r²SCAN with HSE06 band edges run on Ga₇AlAs₈ [F-43m], indium incorporated on the aluminum sublattice (In_Al), ordered alloy, under the most favorable growth conditions for the defect, Δμ_In = 0 eV and Δμ_Al = -0.47 eV relative to the elemental phases (remark: not checked against measurements) finished: defect formation energy at the valence band maximum (q = 0) = 0.17 eV, formation energy (EF = Eg/2) = 0.17 eV
RPBE run on Si₂Ge-back-bonded Ge dangling bond near the interface of SiO₂ with strain-free Si₀.₇₅Ge₀.₂₅(001), 1.4 Å into the Si0.75Ge0.25 from interface 1, total charge 0, reaction: Ge• + H2O → Ge-OH + H (remark: one path at one site in one model; the released atom ends up bonded, not free; the products have a lower arrangement; not checked against measurements) finished: reaction energy, ΔE = 0.80 eV
TASK run on near-interface oxygen vacancy in a-ZrO₂/a-SiO₂, 1.4 Å from interface 2 in a-SiO₂, coordinated by 2 Si and 1 Zr (remark: one site in one model; the same calculation in HSE06 missed its lab check) finished: Fermi level above the amorphous ZrO₂ VBM at which charge states +2 and 0 have equal formation energy = 3.12 eV
transition-state theory with Eckart tunneling on ωB97M-V//ωB97X-D3(BJ) run on gas-phase protolysis Ir(CH2CHCHCH2)Cp + HCl → Ir(CH2CHCHCH2)Cl + CpH (remark: this method missed its lab check on rates) finished: log10 of the per-collision reaction probability at 100 °C in the high-pressure limit = -20.8, log10 of the per-collision reaction probability at 200 °C in the high-pressure limit = -17.2, log10 of the per-collision reaction probability at 300 °C in the high-pressure limit = -14.8, log10 of the per-collision reaction probability at 400 °C in the high-pressure limit = -13.1
HSE06 run on alpha-Al₂O₃, hydrogen incorporated on the oxygen sublattice (H_O), charge state -2, 1 unpaired electron, off-center H, resembling a vacancy-interstitial pair finished: shortest H–Al distance among the neighbors of H and of its initial site = 1.62 Å, H–Al stretching force constant for the nearest Al among the neighbors of H and of its initial site = 8.5 eV/Å², hydrogen–aluminum separation (2nd closest Al atom neighbouring H or its initial position) = 1.70 Å, k_stretch(H–Al) for the 2nd nearest Al neighbouring H or its starting site = 4.4 eV/Å², shortest H–O distance among the neighbors of H and of its initial site = 2.10 Å, H–O stretching force constant for the nearest O among the neighbors of H and of its initial site = 3.9 eV/Å²
PBEsol on HSE06 geometries run on HfO₂ [Pca2₁], hydrogen–yttrium complex (Hᵢ–Y_Hf), charge -1, spin 1/2, about C1 symmetry, nucleus: Y with 7 O at 2.19 to 2.36 Å and 1 H at 2.39 Å, part of the defect, 2.39 Å from the atom with the most spin (remark: this charge is never the stable one; the electron may be partly the host's own; the isotropic part lacks core polarization) finished: isotropic HFCC of ⁸⁹Y = 3.66 MHz, ⁸⁹Y uniaxial hyperfine constant (A∥ − a_iso)/2 = 0.07 MHz
HSE06 run on 4H-SiC, phosphorus–beryllium complex (P_C–Be_Si), most stable configuration of each charge state (remark: it may have changed its form; not checked against measurements) finished: (0/-1) charge transition level above the VBM at +2% biaxial strain in the (001) plane = 0.604 eV
r²SCAN run on amorphous In-Zn-O with In:Zn = 1:2, O atom (bonded to 2 In and 2 Zn; 3.55 Å from the defect) at an O vacancy (charge +2; the missing O was bonded to 2 In and 2 Zn; nearest metals In at 2.4 Å, In at 2.4 Å, Zn at 2.5 Å, Zn at 2.5 Å and Zn at 2.8 Å) (remark: such values missed their lab check; a learned potential made the glass; includes a lasting rearrangement of the glass) finished: oxygen-17 quadrupolar coupling C_Q = -2.30 MHz, ηQ = 0.75
PBEsol ΔSCF on r²SCAN+rVV10 geometries run on bare θ-TaN(0001), ending in Ta, surface Ta atom (bonded to H and 3 N, and to N and C of the adsorbate; level with the adsorbate-free surface's top heavy atom; one of 2 alike) beside reacted SiMe2(NMe2)2 (split into C4H12NSi (on Ta) and C2H6N (on Ta)), adsorption density 1.12 nm⁻² (remark: its lab check passed, but had no case like this; the surface is metastable, as it has a lower form; its calibration, in a metal, may not carry over; other products may be lower) finished: Ta 4f7/2 BE (vs. EF, one-point calibration to experiment) = 22.85 eV
r²SCAN+rVV10 run on H-terminated Ge(001)-(2×1), reaction H* + H* → H2(g) (recombinative desorption) at neighbouring atoms of two dimers in one row (Ge-H and Sn-H), cell cross-section 2.56 nm² parallel to the surface finished: transition-state interatomic distance of the H–H bond made in the reaction = 1.01 Å, transition-state interatomic distance of the Ge–H bond broken in the reaction = 1.82 Å, transition-state interatomic distance of the Sn–H bond broken in the reaction = 2.03 Å, lower bound on ν_imag at the transition state = 618 cm-1
HISS run on diamond cubic Si [Fd-3m], Au on Si's site next to Se on Si's site, net spin 2 μB at charge +1 and 1 μB at charge 0 (remark: the spin is unsure; such values missed their lab check) finished: FWHM at 0 K of the luminescence from electron capture by a centre of charge +1 = 0.11 eV, full width at half maximum of the emission band at 0 K for hole capture at charge 0 = 0.13 eV
harmonic transition-state theory on rev-vdW-DF2 run on the reaction Al(Me-amd)Cl2* → AlCl2* + Me-amd* on Al/Cu-terminated η2-CuAl(001) (axes b < c < a), Me-amd: N,N'-dimethylacetamidinate (remark: this method missed its lab check on barriers) finished: log10 k_fwd (s⁻¹) at 200 °C = 11.1, log10 k_fwd (s⁻¹) at 300 °C = 11.5, log10 k_fwd (s⁻¹) at 400 °C = 11.7, log10 of the reverse reaction rate per site in s⁻¹ at unit coverages and 300 °C = 10.7, log10 of the fraction of gas-phase collisions with the surface that lead to reaction at 300 °C = 0.0
r²SCAN run on wurtzite ZnO [P6₃mc], mercury incorporated on the zinc sublattice (Hg_Zn), most stable configuration of each charge state (remark: not checked against measurements) finished: minimum principal component of the elastic dipole tensor for q = 0 (positive = expansive) = 8.7 eV, intermediate principal elastic dipole component, charge 0 (sign convention: positive = expansive) = 8.7 eV, highest principal component of the elastic dipole tensor, P_max (charge state 0, positive for expansion of the host) = 8.9 eV
one-shot HSE06 on r²SCAN+rVV10 orbitals and geometries run on freestanding ZrO₂ membrane with (-111) faces and 6 cation layers, derived from the monoclinic P21/c polymorph, clean surface, co-doped with 1 Ta for Zr and 1 N for O per 44 Å² cell, placed in the outermost cation layer (remark: not checked against measurements) finished: Ta incorporation energy (source: monoclinic TaON, sink: monoclinic ZrO₂) = 0.085 eV per Ta
r²SCAN on HSE06 geometries run on monoclinic ZrO2 [P21/c], Ti on Zr's site next to a vacancy of O, charge +1, spin 1/2, on the O site with 3 Zr at a mean 2.09 Å, about C1 symmetry, nucleus: Zr with 7 O at 2.07 to 2.31 Å, 3.34 Å from the atom with the most spin (remark: not checked against measurements) finished: quadrupole interaction constant eQV_zz/h for zirconium-91 = -32.0 MHz
ωB97M-V//ωB97X-D3(BJ) run on gas-phase dissociation Ti(OtBu)4⁺ → Ti(OtBu)3 + OtBu⁺ (rearranged) (remark: not checked against measurements) finished: dissociation energy at 0 K = 1.58 eV